Calculated properties

Within rev-vdW-DF2, H2O adsorbed on Mo(110) precovered with 2.3 (Cp) per nm² (1.75 nm² cell) is found to have a net Bader charge on the adsorbate of -0.09 e, a work function change on adsorption of 0.08 eV and a highest harmonic wavenumber of the adsorbate of 3427 cm-1. Within PBE0-D3(BJ)//ωB97X-D3(BJ), the unimolecular decomposition of CuBr2(g) to CuBr(g) and Br(g) (remark: not checked against measurements; the double hybrid and the other functionals disagree) is found to have a bond dissociation energy at 0 K of 2.32 eV. A vacancy on the Ti sublattice (V_Ti) in rutile (TiO2) (charge -3, spin 1/2, about C1 symmetry, nucleus: O with 3 Ti at 1.93 to 2.01 Å, 2.66 Å from the atom with the most spin) was studied in HSE06 hybrid DFT (remark: this charge is never the stable one), where its principal ¹⁷O hyperfine value (smallest in size) equals -0.93 MHz, its principal ¹⁷O hyperfine value (middle in size) equals -1.27 MHz, its principal ¹⁷O hyperfine value (largest in size) equals -11.9 MHz and its core-polarization part of the isotropic ¹⁷O hyperfine coupling equals 2.85 MHz. Within ωB97M(2)//PBE0-D3(BJ), the gas-phase reaction Al(iBu)Cl2 → AlCl2 + iBu (remark: not checked against measurements) is found to have a bond dissociation enthalpy at 298 K of 338.8 kJ/mol. LiTaO3 in R3c (structure type LiNbO3, uniaxial strain ⊥ (11-20), laterally clamped) was studied in r2SCAN meta-GGA (remark: not checked against measurements), where its ideal strength in uniaxial strain (first peak of the true stress) equals 12.9 GPa, its engineering tensile strain at the peak stress equals 8.1 % and its ratio of the ideal strength to the longitudinal modulus equals 0.052. Within r2SCAN+rVV10, a surface Ga atom (bonded to 3 O, and to O of the adsorbate; 1.3 Å below the adsorbate-free surface's top heavy atom) beside reacted hexafluoroacetylacetone (enol) (split into C5HF6O2 (on Ga) and H (on O)) on non-crystalline InGaZnO4 carrying 6.9 OH per nm² of surface (surface coverage 0.86 nm⁻²) (remark: one small patch, and a learned potential made the glass; the surface is metastable, as it has a lower form; other products may be lower) is found to have a shortest bond length Ga-O of 1.81 Å, a longest bond length Ga-O of 1.86 Å and a bond length Ga-O (to the adsorbate) of 1.94 Å. Within B3LYP-D4/C-PCM, aqueous-phase SiH2(OH)-SiH2PH2 (prior to attack on the bond marked by the dash) is found to have a Si-Si distance (bond to the leaving group) of 2.347 Å. Migration of the F interstitial in bcc Nb (path: the lowest for long-range travel) was studied in DFT (PBEsol) (remark: this method makes the host too soft in shear; an unconfirmed saddle; this method missed its lab check), where its migration barrier at a hydrostatic volume change of -1.5% equals 0.526 eV, its migration barrier at a hydrostatic volume change of +1.5% equals 0.469 eV, its migration barrier at -2% biaxial strain in the (110) plane in the most favourable orientation equals 0.533 eV, its migration barrier at +2% biaxial strain in the (110) plane in the most favourable orientation equals 0.562 eV, its migration barrier at -1% strain under uniaxial stress along [100] in the most favourable orientation equals 0.513 eV and its migration barrier at +1% strain under uniaxial stress along [100] in the most favourable orientation equals 0.545 eV. Within BEEF-vdW on rescaled rev-vdW-DF2 geometries, Si-terminated C54-TiSi2(111) with one Ti atom 1.0 Å below the surface replaced by Ni (lattice constants ordered a < b < c) (remark: the same calculation in rev-vdW-DF2 missed its lab check on pure metals; the clean surface is partly reconstructed) is found to have a substitution energy (Ni taken from ferromagnetic solid Ni, Ti returned to solid Ti) of 0.78 eV and a segregation energy (from the like site 4.7 Å deep, negative if this site is favored) of -1.18 eV. Within LAK, TaB in Cmcm (remark: not checked against measurements) is found to have a Fermi surface area summed over both spins of 20.8 Å⁻², a mean Fermi velocity of 7.96 ×10⁵ m/s and a density of states at the Fermi level of 0.194 states/(eV atom). Within DFT (PBEsol), the Si–vacancy pair moving on the Ta sublattice in WC-type TaN (path: the lowest for long-range travel within one plane) (remark: not checked against measurements) is found to have a migration barrier of 3.62 eV, a migration volume (positive if pressure raises the barrier) of 3.6 Å³, a slope of the migration barrier with tensile biaxial strain in the (001) plane of -163 meV/%, a slope of the migration barrier with tensile strain under uniaxial stress along [100] (minimum over orientations) of -95 meV/% and a slope of the migration barrier with tensile strain under uniaxial stress along [100] (maximum over orientations) of 17 meV/%. gaseous C(OH)2 (name: dihydroxocarbon) was studied in CCSD(T)//ωB97X-D3(BJ) (remark: not checked against measurements), where its vertical ionization energy equals 9.83 eV, its adiabatic ionization energy equals 9.08 eV, its adiabatic electron affinity (the anion is in loosely held pieces) equals 1.51 eV and its anion vertical detachment energy (the anion is in loosely held pieces) equals 1.10 eV. an anatase cell of 8 TiO2 units with Zn occupying 1 of the Ti sites and 1 of the interstitial sites (lowest-energy configuration found, relaxed to zero stress, space group P1, parent anatase axes with a ≤ b, single domain at 0 K and constant strain) was studied in DFT (PBEsol) (remark: the same calculation in r2SCAN+rVV10 missed its lab check; the cell is polar, so this may be a frozen ferroelectric's response), where its mean static permittivity equals 45.4, its static permittivity along a equals 49.3, its static permittivity along b equals 52.0 and its static permittivity along c equals 35.0. O on N's site at the top of the slip by 1/2[1-10] on (110) in TiN in Fm-3m was studied in PBEsol on r2SCAN geometries (remark: not checked against measurements), where its segregation energy (on the site nearest the fault plane, negative if bound) equals -0.442 eV. Within HSE06 ΔSCF on r2SCAN geometries, an In atom (neighbours O at 2.10, 2.11, 2.13, 2.15 and 2.26 Å; nearest metal Ga at 3.10 Å; 2.26 Å from the defect) at an O vacancy (charge +2; the missing O was bonded to 4 In; nearest metals In at 2.3 Å, In at 2.3 Å, In at 2.6 Å, In at 2.6 Å and In at 3.3 Å) in amorphous multicomponent oxide with In, Ga and Zn cations in a mole ratio of 4:2:3 (remark: not checked against measurements; a learned potential made the glass; without the cell's charged background, about 0.2 eV higher per unit of positive charge) is found to have a core-level In 3d binding-energy shift (relative to its element's mean in the defect-free film) of 0.43 eV. Within scalar-relativistic CCSD(T), the isolated neutral P–Cs diatomic system (zero of energy at infinitely separated atoms, lowest electronic state obtained) (remark: not checked against measurements) is found to have an interaction energy (1 Å apart) of 162.9 eV, an interaction energy (1.1 Å apart) of 113.4 eV, an interaction energy (1.2 Å apart) of 78.47 eV, an interaction energy (1.3 Å apart) of 53.64 eV, an interaction energy (1.4 Å apart) of 36.21 eV and an interaction energy (1.5 Å apart) of 24.22 eV. Within r2SCAN+rVV10, the reaction Mg-O + H2O → Mg-OH + H-O of one molecule with one Mg-O bond in CaMgSi2O6 glass (at one 1.97 Å bond picked as typical, with the attacked Mg bonded to 6 O, and the leaving O to 1 Si, 1 Mg and 1 Ca at angles of 101° and 129° to the bond, in the product) (remark: a learned potential made the glass; other bonds change too; the attacked bond doesn't fully break) is found to have a Bader charge of the attacked Mg of 1.69 e, a Bader charge of the leaving O of -1.50 e, a Bader charge of the molecule's O of -1.44 e and a Bader charge of the transferred H of 0.65 e. A C atom (in C6H16HfN2; bonded to 3 H and C; one of 2 alike) of the adsorbed product of the step O-Hf(NEtMe)3* + H → O-Hf(NEtMe)2* + HNEtMe (earlier: Hf(NEtMe)4 binds at O-H and loses NEtMe as HNEtMe) on α-cristobalite SiO2 (101) with silanol number αOH = 4.9 nm⁻² (single silanols) (surface coverage 0.61 nm⁻²) was studied in PBEsol ΔSCF on r2SCAN+rVV10 geometries (remark: not checked against measurements; the product may have lower forms), where its core-level C 1s binding-energy shift (relative to C bonded to 3 H and C in gaseous Hf(NEtMe)4) equals 0.01 eV. Within r2SCAN ΔSCF on HSE06 geometries, an N atom (bonded to 1 Si at 1.80 Å and 3 Ga at 1.95 to 1.99 Å; 0.7 Å into the GaN from the interface) in a stack of (1-100) GaN capped with Si3N4 (remark: atoms' shifts narrowly missed their lab check; one small model of the interface) is found to have a core-level N 1s binding-energy shift (relative to the mean line inside the GaN) of 0.40 eV. Within HISS, an N vacancy near the interface of SiO2 on polar GaN surfaces (5.9 Å into the GaN from interface 2, the N face, (000-1), of GaN against SiO2, at a site bonded to 4 Ga, Fermi level at the VBM of GaN, against N2 molecules) (remark: one site in one model; not converged with the cell's size; an unsure charge correction; not checked against measurements) is found to have a formation energy (charge +3) of -0.88 eV. Within r2SCAN + a Boltzmann size-effect model, beta-PdZn in P4/mmm (J ∥ [100] on (001), single crystal, Fuchs-Sondheimer-type diffuse surfaces with p = 0) (remark: not checked against measurements; its bulk resistivity comes from a calculation that missed its lab check) is found to have a thin-film resistivity at 295 K (5 nm thick) of 29.7 μΩ cm, a thin-film resistivity at 295 K (10 nm thick) of 17.8 μΩ cm and a thin-film resistivity at 295 K (20 nm thick) of 11.3 μΩ cm. Mg2Rh in I4/mmm (structure optimized with r2SCAN) was studied in DFT (PBEsol), where its mean Fermi velocity equals 7.79 ×10⁵ m/s. An O atom (bonded to 1 Ga and 3 Zn at 1.87 to 2.15 Å) in amorphous multicomponent oxide with In, Ga and Zn cations in a mole ratio of 1:3:2 (sample 1, generated by quenching, no defect introduced) was studied in r2SCAN meta-GGA (remark: such values missed their lab check; a learned potential made the glass), where its quadrupole coupling C_Q of ¹⁷O equals -3.03 MHz and its field-gradient asymmetry η equals 0.67. Al on Si's site next to a vacancy of N in beta-Si3N4 in P63/m (charge +1, spin 1/2, on the N site with 3 Si at a mean 1.73 Å, about Cs symmetry, nucleus: N with 2 Si at 1.72 Å and 1 Al at 1.77 Å, 3.21 Å from the atom with the most spin) was studied in PBEsol on HSE06 geometries (remark: this charge is never the stable one), where its isotropic ¹⁴N hyperfine coupling a equals 4.62 MHz, its axial ¹⁴N hyperfine coupling b (A∥ = a + 2b) equals 0.99 MHz, its quadrupole coupling eQVzz/h of ¹⁴N equals -1.48 MHz and its net spin on the atom (in its Voronoi cell) equals 0.021 electrons.